crystal	symmetry	system	functional	largest local spin magnetic moment μ_spin [μB]
Hf2SnV2S10	P-3m1	-	DFT (LDA)	1.067
NiCu4Si2S7	C2, No. 5	-	DFT-HSE06	1.495
SnMnNa2O4	P2/m, No. 10	↑↓↑↓ spin stacking of (100) planes	DFT-HSE06	4.565
Cu2USr2S5	C2/m, No. 12	under uniaxial strain of +3% in the [001] direction, other dimensions fixed	DFT (LDA)	1.734